| formula | symmetry | functional | result | observed |
|---|---|---|---|---|
| rhombohedral CdCs4As2 | R-3m | r2SCAN meta-GGA | volumetric mass density 3.88 g/cc; signed distance to the hull of all other phases (positive above) -81 meV/atom; atomization energy per atom 1.92 eV/atom | - |
| tetragonal MnCr5As2 | P-4m2 | DFT (PBE) | volumetric mass density 8.08 g/cc; signed distance to the hull of all other phases (positive above) 76 meV/atom; atomization energy per atom 3.84 eV/atom; N(EF) 0.99 per eV per atom | - |
| RuP4H4 | I222 | r2SCAN meta-GGA | volumetric mass density 3.48 g/cc; signed distance to the hull of all other phases (positive above) 45 meV/atom; atomization energy per atom 3.49 eV/atom | - |
| AgHgVO4 | C2 | r2SCAN meta-GGA | volumetric mass density 7.08 g/cc; signed distance to the hull of all other phases (positive above) 18 meV/atom; atomization energy per atom 4.19 eV/atom | - |
| VTeI | F-43m | r2SCAN meta-GGA | volumetric mass density 5.69 g/cc; signed distance to the hull of all other phases (positive above) 91 meV/atom; atomization energy per atom 3.35 eV/atom | - |
| tetragonal CoNb4P | P4/mcc | DFT (PBE) | volumetric mass density 8.12 g/cc; signed distance to the hull of all other phases (positive above) 55 meV/atom; atomization energy per atom 6.54 eV/atom; N(EF) 0.90 per eV per atom | density 8.2 g/cm³ (Nb4CoSi type, X-ray density, X-ray diffraction) |
| tetragonal lutetium oxyhydride | P4/nmm | r2SCAN meta-GGA | volumetric mass density 10.72 g/cc; atomization energy per atom 5.63 eV/atom | - |
| trigonal GeAs4Te4 | P-3m1 | r2SCAN+rVV10 | volumetric mass density 6.17 g/cc; signed distance to the hull of all other phases (positive above) 69 meV/atom; atomization energy per atom 2.88 eV/atom; N(EF) 0.09 per eV per atom | - |
| orthorhombic CoCuRb2F6 | Cmmm | r2SCAN+U | volumetric mass density 4.83 g/cc; signed distance to the hull of all other phases (positive above) 15 meV/atom | - |
| Mn2PdTe3 | P-6m2 | r2SCAN+rVV10 | volumetric mass density 7.15 g/cc; signed distance to the hull of all other phases (positive above) 42 meV/atom; atomization energy per atom 3.60 eV/atom; N(EF) 0.19 per eV per atom | - |
| TiNbBO | Cmcm | DFT (PBE) | volumetric mass density 6.48 g/cc; signed distance to the hull of all other phases (positive above) 106 meV/atom; atomization energy per atom 6.96 eV/atom; N(EF) 0.39 per eV per atom | - |
| tetragonal PdBa2O2Cl2 | I4/mmm | DFT (PBE) | volumetric mass density 5.39 g/cc; signed distance to the hull of all other phases (positive above) 46 meV/atom; atomization energy per atom 4.37 eV/atom; N(EF) 0.50 per eV per atom | - |
| monoclinic RuMnNa2O4 | P2/m | r2SCAN+U | volumetric mass density 4.98 g/cc; signed distance to the hull of all other phases (positive above) 30 meV/atom | - |
| Sb2OS2 | P21/c | r2SCAN+D4 | volumetric mass density 4.85 g/cc; signed distance to the hull of all other phases (positive above) 118 meV/atom | Sb2OS2 (kermesite, P-1): density 4.68 g/cm³ (specific gravity) |
| tetragonal MnRaO2 | P41212 | r2SCAN+U | volumetric mass density 7.20 g/cc | - |
| rhombohedral Pt2Gd2La | R-3 | r2SCAN meta-GGA | volumetric mass density 10.89 g/cc; signed distance to the hull of all other phases (positive above) 35 meV/atom; atomization energy per atom 5.70 eV/atom; N(EF) 0.72 per eV per atom | - |
| tetragonal Pt2La5Te | I4/mcm | DFT (PBE) | volumetric mass density 8.34 g/cc; signed distance to the hull of all other phases (positive above) 61 meV/atom; atomization energy per atom 5.30 eV/atom; N(EF) 0.98 per eV per atom | - |
| tetragonal yttrium oxychloride | P4/nmm | r2SCAN meta-GGA | volumetric mass density 4.59 g/cc; signed distance to the hull of all other phases (positive above) 17 meV/atom; atomization energy per atom 6.18 eV/atom | - |
| cubic BiTlCs2 | Fm-3m | DFT (PBE) | volumetric mass density 5.82 g/cc; signed distance to the hull of all other phases (positive above) 162 meV/atom; atomization energy per atom 1.62 eV/atom | - |
| monoclinic NiLiF4 | P21/c | r2SCAN meta-GGA | volumetric mass density 3.89 g/cc; signed distance to the hull of all other phases (positive above) -1 meV/atom; atomization energy per atom 4.02 eV/atom | - |
| NaHSO4·H2O | Cc | r2SCAN meta-GGA | volumetric mass density 2.11 g/cc; signed distance to the hull of all other phases (positive above) 12 meV/atom; atomization energy per atom 3.96 eV/atom | density 2100 kg/m³ (298 K) |
| rhombohedral potassium hexafluoroiridate(V) | R-3 | r2SCAN meta-GGA | volumetric mass density 4.91 g/cc; signed distance to the hull of all other phases (positive above) -60 meV/atom; atomization energy per atom 3.80 eV/atom | - |
| alpha-silver antimony sulfide | C2/c | r2SCAN meta-GGA | volumetric mass density 5.02 g/cc; signed distance to the hull of all other phases (positive above) -10 meV/atom; atomization energy per atom 3.09 eV/atom | density 5.29 g/cm³ (miargyrite, calculated from X-ray cell) |
| tetragonal Bi2AuMg2Cs | I4/mmm | r2SCAN+rVV10 | volumetric mass density 6.25 g/cc; signed distance to the hull of all other phases (positive above) 127 meV/atom; atomization energy per atom 2.61 eV/atom | - |
| FeTiTa2O8 | P2 | DFT (PBE) | volumetric mass density 7.25 g/cc; signed distance to the hull of all other phases (positive above) 50 meV/atom; atomization energy per atom 6.84 eV/atom | - |
| hexagonal ZnRh3LaSi | P-6m2 | DFT (PBEsol) | volumetric mass density 9.04 g/cc; N(EF) 0.57 per eV per atom | - |
| trigonal RuScMnO6 | P312 | r2SCAN meta-GGA | volumetric mass density 5.11 g/cc; signed distance to the hull of all other phases (positive above) -4 meV/atom; atomization energy per atom 5.56 eV/atom | - |
| trigonal KTbS2O8 | P-3m1 | r2SCAN meta-GGA | volumetric mass density 3.33 g/cc; signed distance to the hull of all other phases (positive above) 36 meV/atom | - |
| BiPd2O4 | P-1 | r2SCAN meta-GGA | volumetric mass density 8.93 g/cc; signed distance to the hull of all other phases (positive above) -35 meV/atom; atomization energy per atom 3.98 eV/atom; N(EF) 0.25 per eV per atom | - |
| Fe3O4 | P2/m | r2SCAN+U | volumetric mass density 5.04 g/cc; signed distance to the hull of all other phases (positive above) 137 meV/atom | Fe3O4 (inverse spinel, Fd-3m): density 5.2 g/cm³ |
| monoclinic PdRa3Se5 | P21/m | r2SCAN+rVV10 | volumetric mass density 6.56 g/cc; signed distance to the hull of all other phases (positive above) 78 meV/atom; atomization energy per atom 4.09 eV/atom | - |
| trigonal Zn2SrF2 | P-3m1 | r2SCAN meta-GGA | volumetric mass density 4.62 g/cc; signed distance to the hull of all other phases (positive above) 386 meV/atom; atomization energy per atom 3.46 eV/atom; N(EF) 0.17 per eV per atom | - |